Calculated properties

Task: estimate the DFT-r2SCAN result for tetragonal Ni2ScZn in #123.
Answer: lattice parameter a 3.126 Å and cell length c 5.549 Å

Q: What does DFT-PBEsol give for tetragonal CrIr2Rh (100) in #119 (3.8 Å film)?
A: The surface energy is 3.10 J m⁻².

Task: estimate the vdW-DF2 result for rhombohedral AlF6Ir (10-10) in #148 (7.1 Å film).
Answer: IP 7.35 eV

Task: estimate the HSE12 result for an Ir dopant on a Co site (IrCo) in tetragonal CoNiTiZn in #119 (1 in 8).
Answer: mean density of states in a window of roughly ±0.4 eV centred on EF 0.257 states/eV per atom

Q: What does DFT-r2SCAN give for Sc substituting for In in zinc-blende InSb in F-43m (1 in 16)?
A: The substitution energy is -0.70 eV.

Q: What does HSE12 give for the (001) surface of Zr3CoGe2 in Pnma (10.4 Å film)?
A: The theoretical Eg is 0.00 eV.

Task: estimate the LDA (VWN) result for tetragonal Ga2Pt7Sn (100) in #139 (6.1 Å film).
Answer: mean density of states in a window of roughly ±0.2 eV centred on EF 0.591 states/eV per atom

Q: What does OFR2 give for Zr2Zn3Al2Sn in F222 (remark: doubtful: it includes the strain energy of another functional's geometry)?
A: The mixing energy relative to Zr2Zn3Al3 and Zr2Zn3Sn3 in the Pmmm structure is -23.06 meV per atom.

Q: What does DFT-r2SCAN give for a neutral N vacancy defect (VN) in trigonal CMg2NZr4 in #164 (32-atom cell)?
A: The mean density of states in a window of roughly ±0.4 eV centred on EF is 0.633 states/eV per atom.

Q: What does DFT-PBEsol give for a neutral Sc interstitial (Sc_i) in tetragonal GaNSc2Zr in #123 (40-atom cell, from the pure elements)?
A: The defect formation energy is 4.44 eV.

Task: estimate the DFT-HSE06 result for a P dopant on a S site (PS) (site 1 of 3) in hexagonal GaLa3MnS7 in #173 (1 in 14) (remark: not the ground state; doubtful: it includes the strain energy of another functional's geometry).
Answer: substitution energy 3.29 eV

Q: What does r²SCAN+SOC give for tetragonal AuPt3Zn4 (110) in #123 (6.0 Å film)?
A: The work function Φ is 4.74 eV.